Calculated properties

Within DFT (r2SCAN), an O atom (bonded to 3 Ga; 1.94 Å from the defect) at an O vacancy (charge 0; the missing O was bonded to 3 Ga; nearest metals Ga at 2.1 Å, Ga at 2.1 Å, Ga at 2.3 Å, Ga at 3.0 Å and Ga at 3.2 Å) in amorphous-phase Ga2O3 (remark: not checked against measurements; a learned potential made the glass; with the core hole its sign may differ) is found to have an O 1s BE shift (initial state only) vs. mean O BE of the defect-free film of 0.41 eV and an initial-state contribution to the O 1s binding energy shift, referenced to the same atom with no defect present of 0.56 eV.
An O atom (bonded to 3 In and 1 Ga; 2.78 Å from the defect) at an O vacancy with two H 2.2 and 4.7 Å away (charge +2; as one H on metal and a hydroxyl; the missing O was bonded to 2 In, 1 Ga and 1 Zn; the metals nearest to the vacant site are Zn at 2.0 Å, Ga at 2.1 Å, In at 2.5 Å, In at 2.9 Å and Ga at 3.2 Å) in amorphous indium gallium zinc oxide with an atomic ratio of In:Ga:Zn = 1:2:1 was studied in DFT (r2SCAN) (remark: not checked against measurements; a learned potential made the glass; without the cell's charged background, about 0.2 eV higher per unit of positive charge; with the core hole its sign may differ), where its O 1s BE shift (initial state only) vs. mean O BE of the defect-free film equals 0.43 eV and its initial-state contribution to the O 1s binding energy shift, referenced to the same atom with no defect present equals 0.28 eV.
Within DFT (r2SCAN), an O atom (bonded to 2 In and 2 Zn; 2.97 Å from the defect) at interstitial H (charge -1; as H on metal; nearest metals Zn at 1.6 Å, Zn at 1.7 Å, In at 2.9 Å, In at 3.3 Å and Zn at 3.6 Å) in amorphous In-Zn-O with In:Zn = 2:1 (remark: not checked against measurements; a learned potential made the glass; usually not the lowest form at this charge; includes a lasting rearrangement of the glass; without the cell's charged background, about 0.2 eV higher per unit of positive charge; with the core hole its sign may differ) is found to have an O 1s BE shift (initial state only) vs. mean O BE of the defect-free film of 0.18 eV and an initial-state contribution to the O 1s binding energy shift, referenced to the same atom with no defect present of 0.38 eV.
Within DFT (r2SCAN), an O atom (bonded to 2 Ga and 1 Zn; 2.45 Å from the defect) at an O vacancy holding one H (charge +1; as H on metal; the missing O was bonded to 2 Ga and 1 Zn; nearest metals Ga at 1.8 Å, Ga at 1.9 Å, Zn at 2.6 Å, Zn at 2.9 Å and Ga at 3.3 Å) in amorphous Ga-Zn-O with Ga:Zn = 1:1 (remark: not checked against measurements; a learned potential made the glass; without the cell's charged background, about 0.2 eV higher per unit of positive charge; with the core hole its sign may differ) is found to have an O 1s BE shift (initial state only) vs. mean O BE of the defect-free film of 0.35 eV and an initial-state contribution to the O 1s binding energy shift, referenced to the same atom with no defect present of 0.18 eV.
Within DFT (r2SCAN), an O atom (bonded to 3 In and 2 Zn; to 2 In and 2 Zn without the defect; 3.18 Å from the defect) at an O vacancy holding one H (charge +1; as H on metal; the missing O was bonded to 3 In and 2 Zn; nearest metals Zn at 1.9 Å, In at 2.1 Å, In at 2.5 Å, In at 2.7 Å and Zn at 2.7 Å) in amorphous In-Zn oxide (In:Zn = 1:2) (remark: not checked against measurements; a learned potential made the glass; without the cell's charged background, about 0.2 eV higher per unit of positive charge; with the core hole its sign may differ) is found to have an O 1s BE shift (initial state only) vs. mean O BE of the defect-free film of 0.37 eV and an initial-state contribution to the O 1s binding energy shift, referenced to the same atom with no defect present of 0.34 eV.
Within DFT (r2SCAN), an O atom (bonded to 2 In and 2 Ga; 3.59 Å from the defect) at interstitial H (charge -1; as H on metal; nearest metals Ga at 1.7 Å, Zn at 1.7 Å, Zn at 2.7 Å, Ga at 3.3 Å and Ga at 3.3 Å) in amorphous InGaZnO4 (remark: not checked against measurements; a learned potential made the glass; usually not the lowest form at this charge; includes a lasting rearrangement of the glass; without the cell's charged background, about 0.2 eV higher per unit of positive charge; with the core hole its sign may differ) is found to have an O 1s BE shift (initial state only) vs. mean O BE of the defect-free film of -0.22 eV and an initial-state contribution to the O 1s binding energy shift, referenced to the same atom with no defect present of -0.36 eV.
An O atom (bonded to 3 Ga; 3.60 Å from the defect) at interstitial H (charge +1; as a hydroxyl; nearest metals Ga at 2.5 Å, Ga at 2.6 Å, Ga at 2.6 Å, Zn at 2.7 Å and In at 2.8 Å) in amorphous indium gallium zinc oxide with an atomic ratio of In:Ga:Zn = 2:3:1 was studied in DFT (r2SCAN) (remark: not checked against measurements; a learned potential made the glass; without the cell's charged background, about 0.2 eV higher per unit of positive charge; with the core hole its sign may differ), where its O 1s BE shift (initial state only) vs. mean O BE of the defect-free film equals 0.34 eV and its initial-state contribution to the O 1s binding energy shift, referenced to the same atom with no defect present equals 0.15 eV.
An O atom (bonded to 2 Ga and 1 Zn; 3.12 Å from the defect) at an O vacancy (charge 0; the missing O was bonded to 2 Ga and 1 Zn; nearest metals Ga at 1.4 Å, Ga at 1.7 Å, Zn at 2.1 Å, Ga at 3.5 Å and Ga at 3.8 Å) in amorphous Ga-Zn-O with Ga:Zn = 2:1 was studied in DFT (r2SCAN) (remark: not checked against measurements; a learned potential made the glass; with the core hole its sign may differ), where its O 1s BE shift (initial state only) vs. mean O BE of the defect-free film equals 0.17 eV and its initial-state contribution to the O 1s binding energy shift, referenced to the same atom with no defect present equals -0.11 eV.